First-principles data

We ran RPBE on r2SCAN geometries on the Si recoil in silica (α-quartz structure, bonded to 4 O, 180-atom cell at 0 K, kicked about 3° off the line of one of its bonds, away from that neighbour, 66° from pointing at a bonded neighbour, 68° from the c axis, on a line that passes 1.4 Å from the Si atom 4.7 Å ahead, one trajectory after a recoil of 39.1 eV) (remark: not checked against measurements) and found that its stored defect energy after relaxation is 7.47 eV. When the polar Pca2₁ phase of HfO2 with 12.5 cat.% Lu and compensating vacancies on 3.12% of O sites (zero external stress, one Hf28Lu4O62 SQS supercell, one domain, index 1 for the long axis and 3 for the polar axis, pointing along P relative to fluorite) is calculated with hybrid DFT (HSE06) (remark: not checked against measurements), the elastic stiffness C11 is 336 GPa, the elastic stiffness C22 is 394 GPa, the elastic stiffness C33 is 398 GPa, the elastic stiffness C23 is 130 GPa, the elastic stiffness C13 is 103 GPa and the elastic stiffness C12 is 137 GPa. We ran rev-vdW-DF2 on r2SCAN+rVV10 geometries on the reaction Si-O + H2O → Si-OH + H-O of one molecule with one Si-O bond in MgSiO3 with an amorphous structure (search over bonds of this kind, lowest result) (remark: the same calculation in r2SCAN+rVV10 missed its lab check on reaction energies; a learned potential made the glass; the search is unsure in glasses with a metal) and found that its reaction energy relative to the gas-phase molecule and the pristine glass (negative = exothermic) is -0.64 eV. When a Ru interstitial (Ru(i)) in α-alumina (R-3c) (total spin moment of 2 μB in the +4 charge state and 1 μB in the +3 charge state) is calculated with DD-r2SCAN (remark: the same atoms are lower as another defect; it has rearranged away from the named sites; an unsure charge correction; such values missed their lab check), the Franck–Condon relaxation energy in charge state +4 after a vertical transition from charge state +3 is 1.10 eV, the mean number of phonons emitted (Huang–Rhys factor) on relaxing in charge state +4 from the charge +3 geometry is 14, the effective harmonic phonon energy of the q = +4 potential energy curve in the +4/+3 configuration coordinate diagram is 69 meV, the Franck–Condon relaxation energy in charge state +3 after a vertical transition from charge state +4 is 1.14 eV, the mean number of phonons emitted (Huang–Rhys factor) on relaxing in charge state +3 from the charge +4 geometry is 14 and the effective harmonic phonon energy of the q = +3 potential energy curve in the +4/+3 configuration coordinate diagram is 71 meV.